Calculated properties

r2SCAN meta-GGA predicts that a V_Hf center in HfZrO4 [Pc] (spin magnetic moments of 0 and 1 μB in charge states -2 and -3, respectively, metastable in charge state -3) (remark: one charge is never the lowest (negative U); one vibration describes it poorly; the host also self-traps holes; from an extrapolated curve; such barriers missed their lab check, and real ones can be far lower) has a classical capture barrier from the configuration-coordinate curves (hole capture at charge -3) of 0.24 eV.
DD-r2SCAN gives the Au_Si-Si_i complex in diamond cubic Si (total magnetization (μB): 0 for q = +1, 1 for q = 0) (remark: it has rearranged away from the named sites; one charge is never the lowest (negative U); one vibration describes it poorly; from an extrapolated curve; such barriers missed their lab check, and real ones can be far lower) a classical capture barrier from the configuration-coordinate curves (electron capture at charge +1) of 0.02 eV and a Marcus capture barrier (electron capture at charge +1) of 0.00 eV.
DD-r2SCAN predicts that F on C's site next to a vacancy of C in 4H-SiC [P63mc] (on the quasi-cubic site of C and the quasi-cubic site of C, net spin 1 μB at charge +2 and 0 μB at charge +1, in a metastable form at charge +1) (remark: from an extrapolated curve; such barriers missed their lab check, and real ones can be far lower) has a classical capture barrier from the configuration-coordinate curves (electron capture at charge +2) of 1.05 eV.
HISS predicts that the La_Hf-Cu_i complex in monoclinic HfO2 [P21/c] (total magnetization (μB): 1 for q = +1, 0 for q = 0) (remark: one vibration describes it poorly; the host also self-traps holes; from an extrapolated curve; such barriers missed their lab check, and real ones can be far lower) has a classical capture barrier from the configuration-coordinate curves (hole capture at charge 0) of 0.50 eV.
HISS predicts that an O_i center in hexagonal La2O3 (total magnetization (μB): 1 for q = +1, 0 for q = 0) (remark: one charge is never the lowest (negative U); the carrier changes its orbital on the way; from an extrapolated curve; such barriers missed their lab check, and real ones can be far lower) has a classical capture barrier from the configuration-coordinate curves (electron capture at charge +1) of 2.45 eV.
r2SCAN meta-GGA gives Au on Zr's site in monoclinic ZrO2 [P21/c] (net spin 0 μB at charge +1 and 1 μB at charge 0) (remark: one charge is never the lowest (negative U); the carrier changes its orbital on the way; one vibration describes it poorly; the host also self-traps holes; from an extrapolated curve; such barriers missed their lab check, and real ones can be far lower) a classical capture barrier from the configuration-coordinate curves (hole capture at charge 0) of 0.60 eV and a Marcus capture barrier (hole capture at charge 0) of 0.60 eV.
HSE06 hybrid DFT gives Hf on Si's site next to interstitial F in alpha-quartz SiO2 [P3221] (net spin 1 μB at charge 0 and 0 μB at charge -1, in a metastable form at charge 0) (remark: the carrier changes its orbital on the way; such barriers missed their lab check, and real ones can be far lower) a classical capture barrier from the configuration-coordinate curves (electron capture at charge 0) of 1.35 eV, a Marcus capture barrier (electron capture at charge 0) of 2.49 eV and a Marcus capture barrier (hole capture at charge -1) of 0.00 eV.
HSE06 hybrid DFT gives a Pd_Ti center in rutile TiO2 (total magnetization (μB): 0 for q = 0, 1 for q = -1) (remark: depends on the cell's size; the host also self-traps holes; such barriers missed their lab check, and real ones can be far lower) a classical capture barrier from the configuration-coordinate curves (hole capture at charge -1) of 0.20 eV and a Marcus capture barrier (hole capture at charge -1) of 0.20 eV.
HSE06 hybrid DFT gives N on S's site in zinc-blende ZnS [F-43m] (net spin 1 μB at charge +2 and 0 μB at charge +1) (remark: it has rearranged away from the named sites; such barriers missed their lab check, and real ones can be far lower) a classical capture barrier from the configuration-coordinate curves (hole capture at charge +1) of 0.24 eV.
DD-r2SCAN gives the V_Ga-H_i complex in monoclinic Ga2O3 (Ga site, CN = 4 (O), d_avg = 1.84 Å, M = 1 μB (q = -1), 0 μB (q = -2), metastable at q = -1) (remark: such barriers missed their lab check, and real ones can be far lower) a classical capture barrier from the configuration-coordinate curves (electron capture at charge -1) of 0.52 eV and a Marcus capture barrier (electron capture at charge -1) of 0.58 eV.
HISS predicts that an Ir_In center in bixbyite In2O3 [Ia-3] (In site type: 6 × O at mean 2.18 Å, spin polarization 3 μB at q = +3 and 2 μB at q = +2) (remark: the carrier changes its orbital on the way; the host also self-traps holes; such barriers missed their lab check, and real ones can be far lower) has a classical capture barrier from the configuration-coordinate curves (hole capture at charge +2) of 0.03 eV and a Marcus capture barrier (hole capture at charge +2) of 0.03 eV.
DD-r2SCAN gives an As_Se center in zinc-blende ZnSe [F-43m] (total magnetization (μB): 1 for q = 0, 0 for q = -1) (remark: the carrier changes its orbital on the way; from an extrapolated curve; such barriers missed their lab check, and real ones can be far lower) a classical capture barrier from the configuration-coordinate curves (hole capture at charge -1) of 0.17 eV.